DFT results

RuCp2 adsorbed on bare Ge(100), with buckled dimers (p(2×2)) (coverage 0.78 per nm², intact) was studied in HSE06-D3//r²SCAN+rVV10 (remark: the same calculation in r2SCAN+rVV10 missed its lab check; partly dissociated, with a bond stretched by over 18%), where its adsorption energy (negative if bound) equals -1.30 eV.

Mn_Si in elemental silicon (Si) (charge 0, spin 3/2, about C3v symmetry, nucleus: Si with 3 Si at 2.33 to 2.36 Å and 1 Mn at 2.48 Å, 2.48 Å from the atom with the most spin, mean of 3 alike) was studied in HSE (remark: may be spin-contaminated), where its atomic spin population (Voronoi partitioning) equals -0.233 electrons, its integrated s spin density inside the atomic PAW sphere equals -0.018 electrons, its p contribution to the site's PAW-sphere spin magnetisation equals -0.112 electrons and its integrated d spin density inside the atomic PAW sphere equals 0.004 electrons.

Cd_Hf in ferroelectric orthorhombic hafnium(IV) oxide was studied in DD-RSH-CAM, where its (-2/0) thermodynamic transition level above the valence band edge equals 1.89 eV and its (-2/0) thermodynamic transition level below the conduction band edge equals 5.22 eV.

An In atom (with a share of the trapped electrons; neighbours O at 2.13, 2.15, 2.17 and 2.22 Å; nearest metal Ga at 2.74 Å; 5.53 Å from the defect) at interstitial H (charge -1; as a hydroxyl; nearest metals Ga at 2.5 Å, Ga at 2.7 Å, In at 2.7 Å, Zn at 2.7 Å and Ga at 2.8 Å) in am-InGaZnO₄ was studied in HSE06 ΔSCF on r²SCAN geometries (remark: not checked against measurements; a learned potential made the glass; it may ionize in a larger cell; metals trap two of the electrons, and in HSE06 such forms are almost never as stable as charge +1; includes a lasting rearrangement of the glass; without the cell's charged background, about 0.2 eV higher per unit of positive charge), where its In 3d BE shift vs. mean In BE of the defect-free film equals -0.59 eV.

Within GGA-PBEsol, (Mg, Ta)-codoped w-AlN with Mg on 8.33% and Ta on 4.17% of cation sites (stress-free, one quasi-random Al42Mg4Ta2N48 cell) is found to have a piezoelectrically stiffened longitudinal sound velocity along the c axis of 9.57 km s⁻¹.

atomic N adsorbate on the NbSi₂(10-12) surface with Si termination was studied in optB88-vdW//rev-vdW-DF2 (remark: the same calculation in rev-vdW-DF2 missed its lab check; the surface itself rearranges), where its E_f (vs. NH₃(g), H₂(g)) equals -0.53 eV.

the elementary step Mo(NH₂)Br₂* → Mo(HBr)(NH)Br* on β-Mo₂N(001) with Mo/N termination was studied in r²SCAN+rVV10//rev-vdW-DF2 (remark: this method puts whole depositions too far uphill; the program warned about an electronic state), where its energy of reaction with all species adsorbed separately equals 1.99 eV.

Within r²SCAN on r²SCAN+rVV10 geometries, a surface O atom (bonded to Si, and to Ga of the adsorbate; 0.3 Å below the adsorbate-free surface's top heavy atom) beside the adsorbed product of the step O-GaMe2* + H2O → O-GaMe(OH)* + CH4 (earlier: GaMe3 binds at O-H and loses Me as CH4) on low-cristobalite SiO₂ (101) facet terminated by single silanols at 4.9/nm² (coverage 0.61 per nm²) (remark: the product may have lower forms) is found to have a ground-state QTAIM charge of O of -1.49 e and a Bader charge of O with the core hole (hole charge included) of -0.83 e.

Within r²SCAN+rVV10//rev-vdW-DF2, the CH₃N(C)CHC* fragmentation step giving CH₃NC* + CHC* on an Co(0001) slab (remark: the same calculation in rev-vdW-DF2 missed its lab check) is found to have a forward barrier E_a,fwd, referenced to the adsorbed reactant of 1.22 eV.

thermal ALD of Mo3Si on Si-terminated Mo3Si(110) from Mo((CH3)3CN)2(N(CH3)2)2, then Si2Cl6, then H2 (doses: 10 Pa for 2 s then 100 Pa for 10 s then 100 Pa for 10 s, with 5 s purges) was studied in a mean-field microkinetic model on optB88-vdW//rev-vdW-DF2 (worse than guessing on published processes) (remark: this model missed its lab check; growth from the precursor alone may be false; the model has no sink for the precursor's carbon, so any that stays limits growth; saturation is unsure, as dense layers rebuild the surface; self-limited growth, off the film's composition, with solid Si3N4 favoured; the precursor alone deposits more if its residues can form a compound), where its net number of Mo atoms deposited per unit area per cycle at 300 °C equals 1.1 atoms/nm² and its net number of Si atoms deposited per unit area per cycle at 300 °C equals 2.1 atoms/nm².

the N_O defect in a-In-Ga-Zn-O with a cation ratio of In:Ga:Zn = 2:2:1 (at an O site originally bonded to Ga at 1.85 Å, Ga at 1.86 Å, In at 2.25 Å) was studied in DD-PBE0 (remark: a learned potential made the glass; not checked against measurements, and a related check on crystals missed; a single hole may be bound too weakly; one site in one model), where its (0/+1) thermodynamic transition level below the conduction band edge equals 1.61 eV, its (-1/0) thermodynamic transition level below the conduction band edge equals 0.96 eV, its (0/+1) thermodynamic transition level above the valence band edge equals 1.81 eV and its (-1/0) thermodynamic transition level above the valence band edge equals 2.46 eV.

Within TASK, interstitial H near the interface of SiO2 on the polar faces of GaN (0.1 Å into the amorphous SiO2 from interface 2, the N face, (000-1), of GaN against SiO2, bonded to 1 N at charge +1, bonded to 1 Si at charge -1) (remark: one site in one model; the same calculation in HSE06 missed its lab check) is found to have a defect transition level (+1/-1) above E_V of GaN of 3.02 eV.

Within r²SCAN+rVV10, a single Rh adatom at an Si-substituted B-type step of Rh(111), with every second edge atom replaced by Si (remark: the slab's magnetism may be an artefact; the added element's arrangement is assumed) is found to have an energy at the lower step edge relative to the terrace of -1.144 eV.

Within harmonic transition-state theory on r²SCAN+rVV10//rev-vdW-DF2, the splitting of AlH(CH₃)Cl* into AlHCl* and CH₃* on the Al₃Ti(110) surface with aluminum as the outermost layer (remark: the same calculation in rev-vdW-DF2 missed its lab check on barriers; the saddle is mainly another motion than the bond's breaking) is found to have a log10(k_f/s⁻¹) at 200 °C of 6.1, a log10(k_f/s⁻¹) at 300 °C of 7.3, a log10(k_f/s⁻¹) at 400 °C of 8.1, a log10 of the reverse rate constant in s⁻¹ at 300 °C, per site at unit coverages of 10.9 and a log10 of the reactive sticking coefficient at 300 °C of 0.0.

Within r²SCAN ΔSCF on HSE06 geometries, an O atom (bonded to 2 Si at 1.60 to 1.62 Å with an angle of 159°; 2.1 Å from the defect's centre; 2.5 Å into the amorphous SiO2 from the interface) at an O vacancy (charge 0; 0.4 Å into the amorphous SiO2 from the interface) in a stack of amorphous SiO₂ on an amorphous InGaZnO₄ substrate (structural model 2) (remark: atoms' shifts narrowly missed their lab check; one small model of the interface; includes a wider rearrangement of the stack; includes this model's interface dipole) is found to have an O 1s CLS vs. mean BE inside defect-free a-InGaZnO₄ of 1.60 eV.

The reaction O-H* + Ru(EtCp)2 → O-Ru(EtCp)* + EtCpH (Ru(EtCp)2 = bis(ethylcyclopentadienyl)ruthenium) on 4H-SiC(0001) with each outermost Si atom capped by a single OH (0.98 nm² cell, gas at 10 Pa) was studied in transition-state theory on HSE06-D3(BJ)//r²SCAN+rVV10 (remark: r2SCAN+rVV10 missed its lab check on sticking probabilities; a higher saddle may lie on the way; crowded by its periodic images; on the hexagonally stacked one of this polytype's two terraces; the saddle covers only part of the step), where its common logarithm of the net per-site reaction rate in s⁻¹ at 150 °C, competition from other reactions ignored equals -29.1, its common logarithm of the net per-site reaction rate in s⁻¹ at 250 °C, competition from other reactions ignored equals -24.0, its common logarithm of the net per-site reaction rate in s⁻¹ at 350 °C, competition from other reactions ignored equals -20.5 and its common logarithm of the net per-site reaction rate in s⁻¹ at 450 °C, competition from other reactions ignored equals -17.9.

Within optB88-vdW//rev-vdW-DF2, loss of one I from SiIOC(CH₃)(CHC(CH₃)(O))* to form SiOC(CH₃)(CHC(CH₃)(O))* and I* on Si-terminated NiSi₂(111) (remark: not checked against measurements) is found to have an energy of reaction with all species adsorbed separately of -0.08 eV.

an amidinate adlayer of MeC(NMe)2 on CoSi(100) terminated by both Co and Si (1.17 nm² cell, Me-amd: N,N'-dimethylacetamidinate) was studied in rev-vdW-DF2 (remark: not checked against measurements; at best metastable in rev-vdW-DF2; a forced packing, past saturation), where its mean formation energy per adsorbate at 5.1 per nm², referenced to CH₄(g), NH₃(g) and H₂(g) equals 4.60 eV.

NF₃ on the clean bixbyite In₂O₃(111) surface (coverage 0.56 per nm², intact) was studied in r²SCAN+rVV10 (remark: at best metastable, as a reacted form is lower in r2SCAN+rVV10), where its Bader net charge on the adsorbed molecule or its fragments equals -0.01 e and its adsorption-induced change in vacuum level, ΔE_vac equals -0.16 eV.

Within RPBE ΔSCF on r²SCAN+rVV10 geometries, a C atom (bonded to 3 H and Al, and to Ir of the surface) of intact adsorbed AlMe2(OiPr) on uncovered (111) face of iridium (coverage 0.98 per nm²) (remark: not checked against measurements; partly dissociated, with a bond stretched by over 18%) is found to have a binding-energy shift of the C 1s photoelectron peak, vacuum-referenced by adding the adsorbate-free surface's work function, relative to C attached to 3 H and one Al in gas-phase Me2AlOiPr of -0.49 eV.

the gas-phase reaction CaEt2 → CaHEt + C2H4 was studied in CCSD(T)//PBE0-D3(BJ) (remark: not checked against measurements), where its ΔH_298K for the reaction equals 87.7 kJ/mol.

single Hf adatom on a free-standing pristine GaS monolayer was studied in rev-vdW-DF2 on r²SCAN+rVV10 geometries (remark: not checked against measurements; the highest hop lies on one face, not in the crossing; a lower state that displaces an atom of the sheet isn't counted), where its penetration barrier through the sheet from the most stable site equals 1.91 eV.

An O atom (bonded to 3 In; 3.16 Å from the defect) at interstitial H (charge -1; as a hydroxyl; nearest metals In at 2.5 Å, In at 2.7 Å, Zn at 2.8 Å, Zn at 2.8 Å and In at 2.9 Å) in amorphous indium gallium zinc oxide with an atomic ratio of In:Ga:Zn = 2:1:1 was studied in r²SCAN (remark: such values missed their lab check; a learned potential made the glass; the structure isn't a minimum in HSE06; metals trap two of the electrons, and in HSE06 such forms are almost never as stable as charge +1; includes a lasting rearrangement of the glass), where its ¹⁷O quadrupole coupling C_Q (eQV_zz/h) equals 4.14 MHz and its η_Q equals 0.59.

Within r²SCAN, hydrogen interstitial close to the amorphous HfO₂/amorphous InGa₃Zn₂O₈ interface (1.9 Å into the amorphous InGa3Zn2O8 from interface 2, bonded to 1 O at charge +1, bonded to 1 In at charge -1) (remark: one site in one model; one charge is only metastable; includes a wider rearrangement of the stack; the same calculation in HSE06 missed its lab check) is found to have a +1/-1 trap level above the valence band edge of amorphous InGa₃Zn₂O₈ of 2.79 eV.